Calculated properties

We ran HISS on an In dangling bond (backed by two P and one O) with added OH near the interface of Al2O3 on In-terminated InP(001) (d = 0.4 Å into InP, measured from interface 1 (Al₂O₃ on the upper, cation-terminated (001) face of InP)) (remark: one site in one model; shallow levels aren't counted; a lower structure may be missing; the passivant also bonds to other atoms) and found that its thermodynamically stable charge state for all Fermi levels in the InP gap is 0.00 e.